When Fe₃GeO₄ (I-42m) (on the lattice of Cu3GeO4) is calculated with HSEsol, the computed VBM–CBM gap is 0.00 eV.